Formula, Space group, Method, Remark, Mean electron mass [m_e]
Cd2Sn2S3Se, R3m, HSE06, -, 0.19
Li4BaSb2, R-3m, PBEsol, -, 0.37
Mg2Zn3STe4, R3m, MS-B86bl, -, 0.14
TiPdPb, F-43m, r2SCAN, -, 0.92
Mg3HgS4, Cmmm, WC, doubtful: the gap is so narrow that the bands may be inverted, 0.29
BeInAlS4, I-4, PBEsol, -, 0.26
Ga2GeS, I-42d, r2SCAN, -, 0.09
Li2ZnSiS2Se2, C2, PBEsol, -, 0.23
Sb2OSeS, P1, LDA, -, 0.11
TlGeSbBr6, P312, PBEsol, doubtful, 0.38
LuSnSbTe4, R3m, r2SCAN+rVV10, -, 0.23
CdAu2GeS2Se2, C2, PBEsol, -, 0.41
Ga4Al2BP7, R3m, LDA, -, 0.24
Mg2Mn5STe6, R3m, r2SCAN, not the ground state; doubtful, 3.36
In4SeS3, Pm, rVV10, doubtful: the gap is so narrow that the bands may be inverted, 0.07
Hg2ZnSe2Te, I-4m2, HSE06, -, 0.03